HSE06 on r2SCAN geometries gives an O atom (neighbours Ga at 1.91 Å (which has 5 O), Zn at 2.01 Å (4 O), In at 2.18 Å (6 O); 2.69 Å from the defect) at an O vacancy with one H 2.7 Å away (charge 0; as H on metal; the missing O was bonded to 1 In, 1 Ga and 1 Zn; the metals nearest to the vacant site are In at 2.0 Å, Zn at 2.1 Å, Zn at 2.3 Å, Zn at 3.1 Å and In at 3.2 Å) in glassy InGaZnO₄ (remark: not checked against measurements; a learned potential made the glass; the structure isn't a minimum in HSE06; it may ionize in a larger cell; this form is never the stable one in HSE06) a contact hyperfine parameter for O-17 of -99.0 MHz, a principal ¹⁷O hyperfine coupling constant of smallest magnitude of -91.0 MHz, a principal ¹⁷O hyperfine coupling constant of intermediate magnitude of -91.0 MHz and a ¹⁷O HFC tensor principal value of greatest magnitude of -116 MHz.